Computed values

Crystal, Case, Functional, Remark, Ground-state Bader charge of Si [e], "QTAIM charge of Si in the presence of the core hole, including the hole's charge [e]", Increase in the adsorbate's Bader electron population with the core hole (an overestimate of the charge transfer)
"hydroxylated α-cristobalite SiO2(101) (single silanols, 4.9 OH/nm²)", "Si atom (in Cl2Si; bonded to 2 Cl, and to O and Si of the surface) of reacted SiCl2 (turned into Cl2HOSi (with OH from the slab, on Si)), θ = 0.61 nm⁻²", r²SCAN on r²SCAN+rVV10 geometries, other products may be lower, 2.12, 1.62, 0.80